Computed values

diffusion of the interstitial N along the coincidence interface of NiAl(110) with Si-terminated 3C-SiC(111), periodic interface cell with 10:14 surface cells, 10.9° between the lattices, SiC strain 1.4% × -0.6% by PBEsol (remark: the same calculation in r2SCAN missed its lab check; an idealized interface) -> [001] migration barrier 2.34 eV, [1-10] migration barrier 2.26 eV, minimum migration barrier over directions, relative to the bulk value 1.75 eV, migration barrier in the easiest direction minus the bulk's, plus the segregation energy -0.78 eV
diffusion of the interstitial C along the coincidence interface of Al3Sc(111) with N-terminated TiN(111), periodic interface cell with 1:4 surface cells, 0° between the lattices, TiN strain -3.4% × -3.4% by PBEsol (remark: the same calculation in r2SCAN missed its lab check; an idealized interface) -> [10-1] migration barrier 1.14 eV, [-12-1] migration barrier 1.14 eV, minimum migration barrier over directions, relative to the bulk value -0.76 eV, migration barrier in the easiest direction minus the bulk's, plus the segregation energy -0.86 eV
diffusion of the pair of substitutional Ta and a vacancy on Al sites in bulk CsCl-type IrAl by PBEsol (remark: not checked against measurements) -> migration energy barrier 4.22 eV
NbN (niobium nitride) (P-6m2, no. 187), germanium diffusion via vacancies, on the N sublattice, in a pair with one N vacancy by PBEsol on r2SCAN geometries (remark: not checked against measurements; a structure wasn't relaxed in its final electronic state; activation energies built on it missed their lab check) -> in-plane migration barrier, (001) plane 3.55 eV, upper bound on the 3D migration barrier 5.73 eV, energy of the highest solute–vacancy exchange transition state above the lowest-energy solute–vacancy pair 2.92 eV
diffusion of the Cu vacancy along the coincidence interface of Al-terminated θ-CuAl2(001) with two sheets of graphene, 3:20 surface unit cell match, twist angle 15°, graphene strain 3.5% and -0.4% by rev-vdW-DF2 (remark: the same calculation in r2SCAN missed its lab check; an idealized interface) -> [010] migration barrier 0.60 eV, [-100] migration barrier 0.60 eV, minimum migration barrier over directions, relative to the bulk value -0.09 eV, migration barrier in the easiest direction minus the bulk's, plus the segregation energy 0.04 eV
Ti<sub>2</sub>N (dititanium nitride) (P4<sub>2</sub>/mnm, no. 136), palladium diffusion via vacancies, on the Ti sublattice, in a pair with one Ti vacancy by RPBE on r2SCAN geometries (remark: not checked against measurements; activation energies built on it missed their lab check) -> migration energy for three-dimensional diffusion 2.16 eV, energy of the highest solute–vacancy exchange transition state above the lowest-energy solute–vacancy pair 0.99 eV
RuSi (ruthenium monosilicide) (Pm-3m, no. 221), iridium diffusion via vacancies, on the Si sublattice, in a pair with one Si vacancy by optB86b-vdW on r2SCAN geometries (remark: not checked against measurements; an upper bound; activation energies built on it missed their lab check) -> migration energy for three-dimensional diffusion 1.67 eV, energy of the highest solute–vacancy exchange transition state above the lowest-energy solute–vacancy pair 1.43 eV
diffusion of the interstitial O along the (110) twin boundary in MnP-type NiSi by r²SCAN (remark: not checked against measurements; some host atoms leave their sites in the lowest form) -> [001] migration barrier 1.21 eV, [1-10] migration barrier 1.21 eV, minimum migration barrier over directions, relative to the bulk value 0.64 eV, migration barrier in the easiest direction minus the bulk's, plus the segregation energy -0.12 eV
α-quartz germanium dioxide, diffusion of interstitial nickel, path: the lowest for long-range travel along one line, charge +2 by HSE06 (remark: not checked against measurements) -> E<sub>m</sub> 0.07 eV
Ni<sub>3</sub>Si (trinickel silicide) (Pm-3m, no. 221), yttrium diffusion via vacancies, on the Ni sublattice, in a pair with one Ni vacancy by optB86b-vdW on r2SCAN geometries (remark: not checked against measurements; activation energies built on it missed their lab check) -> migration energy for three-dimensional diffusion 1.89 eV, energy of the highest solute–vacancy exchange transition state above the lowest-energy solute–vacancy pair 1.89 eV
MoP (molybdenum phosphide) (P-6m2, no. 187), gold diffusion via vacancies, on the P sublattice, in a pair with one P vacancy by PBEsol on r2SCAN geometries (remark: not checked against measurements; activation energies built on it missed their lab check) -> in-plane migration barrier, (001) plane 1.75 eV, upper bound on the 3D migration barrier 4.34 eV, energy of the highest solute–vacancy exchange transition state above the lowest-energy solute–vacancy pair 1.72 eV
θ-Al2O3 (C2/m), C migration by the vacancy mechanism, path: the lowest for long-range travel along one line, on O's site, paired with a vacancy of O, charge 0 by PBEsol (remark: depends on the cell's size; not checked against measurements) -> E<sub>m</sub> 2.89 eV, activation volume for migration (positive when the barrier increases with pressure) -3.6 Å3, dE_m/dε for in-plane biaxial strain, (001) plane (ε > 0 in tension) 661 meV/%, strain derivative of the migration barrier for uniaxial stress along [100] (tensile strain positive) 572 meV/%
TaN (P-62m), Ge migration by the interstitial mechanism by RPBE on r2SCAN geometries (remark: not checked against measurements) -> migration barrier E<sub>m</sub> (∥ [001]) 3.66 eV, upper bound on the 3D migration barrier 3.90 eV, energy of the true interstitial relative to the lowest-energy configuration, in which it occupies a host site 2.41 eV, migration barrier for purely interstitial diffusion, without occupying a host lattice site 1.49 eV
diffusion of the pair of substitutional Cl and a vacancy on Si sites along the (101) twin boundary in C54 TiSi2, a shortest, c longest by PBEsol (remark: not checked against measurements) -> [010] migration barrier 2.40 eV, [-101] migration barrier 2.42 eV, minimum migration barrier over directions, relative to the bulk value 1.20 eV, migration barrier in the easiest direction minus the bulk's, plus the segregation energy -0.13 eV
diffusion of the pair of substitutional P and a vacancy on Ru sites along the Σ9 (221)[1-10] symmetric tilt grain boundary in CsCl-type RuAl by PBEsol (remark: not checked against measurements; the defect's lowest form includes an antisite, and might come apart; a path might leave an antisite behind) -> [1-10] migration barrier 2.27 eV, [11-4] migration barrier 3.06 eV, minimum migration barrier over directions, relative to the bulk value -0.22 eV, migration barrier in the easiest direction minus the bulk's, plus the segregation energy -2.95 eV
RhSi (rhodium silicide) (Pnma, no. 62), niobium diffusion via vacancies, at a Rh lattice site with a paired Rh vacancy, cell axes ordered b < a < c by PBEsol on r2SCAN geometries (remark: not checked against measurements; an upper bound; activation energies built on it missed their lab check) -> migration barrier E<sub>m</sub> (∥ [010]) 2.79 eV, upper bound on the 3D migration barrier 3.11 eV, energy of the highest solute–vacancy exchange transition state above the lowest-energy solute–vacancy pair 1.80 eV